DFT results

vdW-DF2 gives K2MgGeSe3S (space group Cm) (remark: doubtful) a hole mass (harmonic mean over directions) of 0.926 m_e.

LDA gives LiScSSe (space group P3m1) a hole mass (harmonic mean over directions) of 0.387 m_e.

r2SCAN gives Ga2AlB2N5 (space group R3m) a hole mass (harmonic mean over directions) of 0.698 m_e.

TASK gives RbBe2F5 (space group C2) (remark: doubtful) a hole mass (harmonic mean over directions) of 5.169 m_e.

TM gives cadmium mercury zinc sulfide (CdHg2Zn3S6) (space group No. 156) a hole mass (harmonic mean over directions) of 0.290 m_e.

mBJ gives HfS5Se3Sn3 (space group No. 160) a hole mass (harmonic mean over directions) of 0.651 m_e.

r2SCAN gives ordered Mg0.25Cd0.25Hg0.25Zn0.25Te (space group No. 6) a hole mass (harmonic mean over directions) of 0.227 m_e, a highest zone-centre vibration of the computed cell of 249.2 cm⁻¹ and an energy of mixing from MgCd2ZnTe4 and MgHg2ZnTe4 in the Pmm2 structure of 0.426 meV/atom.

PBEsol predicts that Cl3HgIPb2 (space group No. 8) has a hole mass (harmonic mean over directions) of 0.511 m_e, a shear modulus (Hill average) of 4.41 GPa, a Young's modulus (Hill average) of 11.53 GPa, a highest zone-centre vibration of the computed cell of 177.9 cm⁻¹, a Poisson's ratio (Hill average) of 0.308 and a longitudinal speed of sound in a polycrystal of 1.680 km/s.

r2SCAN+rVV10 gives beryllium mercury zinc selenide (BeHg2Zn2Se5) (space group No. 119) a hole mass (harmonic mean over directions) of 0.192 m_e.

PBEsol predicts that Cs2SSe3SrZn2 (space group No. 8) (remark: doubtful) has a hole mass (harmonic mean over directions) of 0.657 m_e.

BEEF-vdW predicts that In2OTe2 (space group No. 109) (remark: doubtful) has a hole mass (harmonic mean over directions) of 0.195 m_e.

r2SCAN+D3(BJ)-ATM predicts that NO4Rb2Tl (space group No. 44) (remark: doubtful) has a hole mass (harmonic mean over directions) of 2.183 m_e.

PBEsol gives francium rubidium silver phosphide (FrRb2Ag3P2) (space group No. 166) (remark: doubtful) a hole mass (harmonic mean over directions) of 0.566 m_e.

HSE06 gives sodium tantalum selenide (Na3TaSe4) (space group No. 121) (remark: doubtful) a hole mass (harmonic mean over directions) of 3.032 m_e.

r2SCAN predicts that bismuth indium sulfide (BiInS3) (space group No. 148) has a hole mass (harmonic mean over directions) of 1.132 m_e and a highest zone-centre vibration of the computed cell of 316.4 cm⁻¹.

OFR2 predicts that ordered Cs2CdSn0.5Si0.5 (space group No. 38) (remark: doubtful: the gap is so narrow that the bands may be inverted) has a hole mass (harmonic mean over directions) of 0.570 m_e.

HSE06 predicts that PtMnS4 (space group P2/m) (remark: not the ground state; doubtful: the gap is so narrow that the bands may be inverted) has a hole mass (harmonic mean over directions) of 1.011 m_e.

r2SCAN gives CdIn4P4Se (space group No. 160) a hole mass (harmonic mean over directions) of 0.189 m_e.

PBEsol predicts that Mg2GeO4 (space group P-3m1) has a hole mass (harmonic mean over directions) of 5.400 m_e, a shear modulus (Hill average) of 62.77 GPa, a Young's modulus (Hill average) of 158.9 GPa, an elastic constant C11 of 170.5 GPa, an elastic constant C12 of 71.90 GPa and an elastic constant C13 of 60.54 GPa. As measured, Mg2GeO4 (spinel, Fd-3m) has a shear modulus of 110 GPa (single crystal, 298 K).

r2SCAN predicts that CGePt2Ti2 (space group No. 160) has a hole mass (harmonic mean over directions) of 0.495 m_e.

PBEsol predicts that In2MgSSe3 (space group No. 1) has a hole mass (harmonic mean over directions) of 0.353 m_e, a shear modulus (Hill average) of 15.08 GPa, a Young's modulus (Hill average) of 38.51 GPa, a highest zone-centre vibration of the computed cell of 324.9 cm⁻¹, an energy of mixing from MgIn2Se4 and MgIn2S4 in the I-4 structure of 1.560 meV/atom and a Poisson's ratio (Hill average) of 0.277.

LDA predicts that lithium vanadium selenide (Li3VSe4) (space group No. 215) has a hole mass (harmonic mean over directions) of 1.456 m_e.

PBEsol gives HfSnGe2O8 (space group Cmmm) a hole mass (harmonic mean over directions) of 1.509 m_e, a shear modulus (Hill average) of 110.1 GPa, a Young's modulus (Hill average) of 283.0 GPa, a Poisson's ratio (Hill average) of 0.285 and a longitudinal speed of sound in a polycrystal of 7.102 km/s.

PBEsol gives CaInAlSe4 (space group I-4) (remark: doubtful) a hole mass (harmonic mean over directions) of 1.097 m_e.

r2SCAN gives AlF2O6ScSe2 (space group No. 6) (remark: doubtful) a hole mass (harmonic mean over directions) of 2.137 m_e.

r2SCAN predicts that HNaTe (space group No. 5) (remark: doubtful) has a hole mass (harmonic mean over directions) of 0.999 m_e.

r2SCAN gives sodium magnesium aluminum telluride (NaMg2AlTe4) (space group No. 121) a hole mass (harmonic mean over directions) of 0.514 m_e.

r2SCAN+D4 predicts that CaGa2P4Si (space group No. 121) has a hole mass (harmonic mean over directions) of 0.514 m_e.

PBEsol predicts that Ge3HfMg2O10 (space group No. 8) has a hole mass (harmonic mean over directions) of 2.432 m_e, a shear modulus (Hill average) of 72.20 GPa, a Young's modulus (Hill average) of 188.7 GPa, a highest zone-centre vibration of the computed cell of 800.6 cm⁻¹, an energy of mixing from MgGe2O5 and MgHf2O5 in the Cmcm structure of 27.81 meV/atom and a Poisson's ratio (Hill average) of 0.307.

r2SCAN gives intermetallic MgZrIrIn (space group No. 216) a hole mass (harmonic mean over directions) of 0.544 m_e.

BEEF-vdW gives SrPtSeO6 (space group P312) a hole mass (harmonic mean over directions) of 4.072 m_e, a shear modulus (Hill average) of 47.93 GPa, a Young's modulus (Hill average) of 124.1 GPa, an elastic constant C11 of 218.5 GPa and an elastic constant C12 of 103.7 GPa.

r2SCAN gives Y2Pd2O5 (space group P42/m) a hole mass (harmonic mean over directions) of 2.884 m_e and a highest zone-centre vibration of the computed cell of 618.9 cm⁻¹.